Computed values

- WMoSe4, sheet, +1.5% uniaxial strain in its plane, at right angles to a shortest lattice vector, other dimensions held: PBEsol frequency of the lowest Γ-point optical mode (negative values denote imaginary frequencies) 99.80 1/cm
- SnAl₂ZnO₆ (P3̄m1), +2% biaxial strain in the (0001) plane, other dimensions held: PBE+D3(BJ) (remark: without LO-TO splitting) maximum zone-center phonon frequency (no LO-TO splitting) 834 1/cm
- MoSSe (P6̄m2), +1% uniaxial strain along [0001]: LDA volume 18 Å^3/atom
- W2MoS5Se, sheet, +1% uniaxial strain along a shortest lattice vector: GFN1-xTB (tight binding) total energy per atom referenced to zero strain 0.929 meV atom⁻¹, σ2D (uniaxial, tensile positive) 0.971 N/m